compound  symmetry  theory  bulk modulus [GPa]
tetragonal NiPtIn₄  P4/mmm, #123  DFT (r2SCAN)  99
tetragonal LaMgSi  I4/mmm, #139  DFT (r2SCAN)  58